Q: What does r2SCAN + T-matrix and Boltzmann transport give for interstitial P (Pᵢ) in alpha-Al₂O₃ in R3̄c (charge -1, no free-carrier scattering, 1e20 defects/cm³, 300 K, relaxation-time approximation) (remark: this method missed its lab check on dopants that give free carriers; the defect's scattering is probably a little low)?
A: The vibrational frequency below which modes carry 50% of the phonon heat flux is 3.6 THz and the phonon mean free path at 50% cumulative thermal conductivity is 43 nm.

Task: estimate the r2SCAN+rVV10 result for Cl/Co(0001) with 19.0 Cl atoms nm⁻² adsorbed on the originally clean surface (0.63 nm² cell) (remark: a lower structure may exist; a rebuilt layer, which a real surface needn't reach).
Answer: mean atoms-in-molecules (AIM) charge by Bader partitioning for added Cl with Co coordination number 2 -0.57 e and mean Cl-Co bond length for added Cl bonded to 2 Co 2.284 Å

Q: What does HSE06 ΔSCF on r2SCAN+rVV10 geometries give for a C atom (bonded to H, 2 C and Mg; C-C 1.37 to 1.48 Å, C-Mg 2.34 Å) of intact adsorbed MgCp2 on dried amorphous SiO2, with strained, exposed Si and 1.4 free OH per nm² (coverage 0.69 per nm²) (remark: its lab check passed, but had no case like this; one small patch, and a learned potential made the glass; the surface is metastable, as it has a lower form; partly dissociated, with a bond stretched by over 18%; at best metastable, as a reacted form is lower; less sure, as electrons probably drifted into a level that the hole pulls down)?
A: The C 1s BE (vs. E_vac of the adsorbate-free surface, one-point calibration to experiment) is 290.90 eV.

Task: estimate the rev-vdW-DF2//r2SCAN+rVV10 result for the reaction PH3(g) + Cl* → PH2* + HCl(g) (exchange with a surface group; the molecule's H atom bonds to the surface group's Cl atom, and the rest of the molecule stays on the surface) at a surface Ga atom on otherwise clean GaAs(111)A-2x2 (a neighbouring As bears H, 1.66 nm² cell) (remark: not checked against measurements).
Answer: adsorption energy before reaction, E(adsorbed) − E(separated) -0.59 eV, energy of reaction between isolated reactants and isolated products 1.12 eV, ΔE_rxn from the separated reactants to the adsorbed products, prior to desorption 0.78 eV and energy needed to release the adsorbed product into the gas phase 0.35 eV

Task: estimate the transition-state theory on RPBE with r2SCAN+rVV10's prefactor result for a single Mg adatom at an A step (with a square microfacet) of Re(0001) (remark: the same calculation in r2SCAN+rVV10 missed its lab check on barriers).
Answer: k_edge per path for hopping along the step foot (T = 25 °C) 2.3e+08 s⁻¹, k_edge per path for hopping along the step foot (T = 100 °C) 1.7e+09 s⁻¹, k_edge per path for hopping along the step foot (T = 250 °C) 1.7e+10 s⁻¹ and k_edge per path for hopping along the step foot (T = 400 °C) 5.9e+10 s⁻¹

Q: What does DD-PBE0 on HSE06 geometries give for the N–S complex (N_{O}–S_{O}) in monoclinic HfO₂ in P2₁/c (charge 0, spin 1/2, on the O site with 4 Hf at a mean 2.20 Å and the O site with 3 Hf at a mean 2.08 Å, about C1 symmetry, nucleus: Hf with 6 O at 2.04 to 2.27 Å and 1 S at 2.43 Å, 4.15 Å from the atom with the most spin) (remark: this charge is never the stable one)?
A: The Voronoi atomic spin population ρ is 0.011 electrons.

Q: What does CCSD(T)//ωB97X-D3(BJ) give for the bimolecular gas-phase exchange BH₂Br + SiH₄ → BH₃ + SiH₃Br (remark: not checked against measurements)?
A: The ΔH_r(T = 298 K) is 7.2 kJ mol⁻¹.

Q: What does HSE06 on r2SCAN geometries give for a Zn atom (bonded to 4 O; 3.63 Å from the defect) at an O vacancy (charge +2; the missing O was bonded to 1 In and 2 Zn; nearest metals Zn at 2.2 Å, In at 2.2 Å, Zn at 2.2 Å, Zn at 2.5 Å and Zn at 2.8 Å) in amorphous ternary oxide containing indium and zinc in a mole ratio of 1 to 3 (remark: such values missed their lab check; a learned potential made the glass; the sign means little, as η is near 1)?
A: The ⁶⁷Zn NQCC (C_Q) is -16.5 MHz.

Q: What does DD-PBE0 on HSE06 geometries give for Co at the Si position (Co_{Si}) in zinc-blende SiC (3C polytype, charge 0, spin 1/2, about Cs symmetry, nucleus: C with 3 Si at 1.86 to 1.90 Å and 1 Co at 1.93 Å, 1.93 Å from the atom with the most spin)?
A: The carbon-13 contact hyperfine coupling is -17.8 MHz, the b(¹³C) (where A∥ = a + 2b) is -6.74 MHz and the Voronoi atomic spin population ρ is -0.052 electrons.

Q: What does r2SCAN-D4/SMD//B3LYP-D4 with no outer waters and a literature proton hydration energy give for the aqueous equilibrium [Mn(HSO4)(H2O)5]⁺ ⇌ [Mn(SO4)(H2O)5] + H⁺ (ligand, in any protonation state: sulfate) (remark: the same calculation in ωB97M-V/SMD missed its lab check; the method's mean absolute error on like measurements is 4.0 log units)?
A: The −log K_a at 25 °C is -1.6.

Q: What does ωB97M-V/SMD//B3LYP-D4 give for the second intermediate in the aqueous cleavage of the Si-Si bond of Si(OH)-Si at a corner of a ten-atom cage cut from silicon and capped with H, as on a (111) face (a cluster model of silicon) by NH2O⁻ (3 further explicit waters, etchant at 1 mol/L, associative path; at this point: with the bond broken and a new group on the center)?
A: The bond order (Wiberg) of the Si–Si linkage to the departing fragment is 0.27, the IAO charge on the central Si atom is 0.99 e and the intrinsic atomic orbital (IAO) charge of the departing silicon is -0.23 e.

Task: estimate the PBEsol result for diffusion of the interstitial B along the Σ5 (310)[001] symmetric tilt grain boundary in L12 Al3Sc (remark: not checked against measurements).
Answer: migration barrier along [001] 0.82 eV, migration barrier along [13̄0] 1.60 eV, migration barrier along the easiest direction, referenced to bulk -0.82 eV and migration barrier in the easiest direction minus the bulk's, plus the segregation energy -1.83 eV